{"formula": "MgBi2TiS6", "sg": "R3", "case": "substitutional Zn on the Bi site (Zn_Bi) (site 2 of 2), 1 of 6 replaced", "xc": "PBE", "remark": "doubtful: it includes the strain energy of another functional's geometry", "substitutional energy [eV]": 0.69}